DFT results

clean Si(111)-2×2 with adatoms, band of the symmetric Si-H stretch of SiH2 bonded to Cl and Si (one mode per cell) at the reacting site after the step SiH2Cl2(g) → SiH2Cl* + Cl* (at an adatom and the nearest rest atom (bare Si and bare Si)), cell area 1.5 nm² by r2SCAN+rVV10 (remark: not checked against measurements; this method's intensities are noisy on Si and Ge, and weak ones by twofold or more; the product may have lower forms) => out-of-plane IR intensity per cell 9.2 km/mol